DFT results

| crystal | case | functional | remark | isotropic component of the ⁶⁹Ga hyperfine coupling tensor [MHz] | principal value of A(⁶⁹Ga) with the smallest magnitude [MHz] | ⁶⁹Ga hyperfine tensor eigenvalue of second-largest magnitude [MHz] | largest-magnitude ⁶⁹Ga A-tensor principal component [MHz] |
|---|---|---|---|---|---|---|---|
| a-Ga-Zn-O (cation ratio Ga:Zn = 1:2) | Ga atom (neighbours O at 1.83, 1.83 and 1.84 Å; nearest metal Zn at 2.91 Å; 1.91 Å from the defect) at an O vacancy (charge +1; the missing O was bonded to 3 Ga and 1 Zn; nearest metals Ga at 1.7 Å, Ga at 1.9 Å, Ga at 2.3 Å, Zn at 2.4 Å and Ga at 3.1 Å) | HSE06 on r2SCAN geometries | not checked against measurements; a learned potential made the glass; this method's Ga and In couplings were 30 to 70% too small in two measured radicals; the isotropic part lacks core polarization; this form is never the stable one in HSE06 | 398 | 357 | 357 | 481 |
| amorphous indium gallium zinc oxide with an atomic ratio of In:Ga:Zn = 1:4:1 | Ga atom (neighbours O at 1.85, 1.88 and 1.89 Å; H at 1.60 Å; nearest metal In at 3.04 Å; 1.6 Å from the defect) at an O vacancy holding one H (charge 0; as H on metal; the missing O was bonded to 2 Ga and 1 Zn; nearest metals Ga at 1.8 Å, Ga at 1.9 Å, Zn at 2.1 Å, Zn at 3.5 Å and In at 3.7 Å) | HSE06 on r2SCAN geometries | not checked against measurements; a learned potential made the glass; it may ionize in a larger cell; this method's Ga and In couplings were 30 to 70% too small in two measured radicals; the isotropic part lacks core polarization; this form is never the stable one in HSE06 | 1256 | 1226 | 1226 | 1317 |